Calculated properties

[HSE06] rutile tin(IV) oxide (space group P42/mnm), substitutional Ba impurity at the Sn site: charge-state transition level (-/2-) referenced to the VBM = 1.55 eV, charge-state transition level (-/2-) under the CBM = 1.29 eV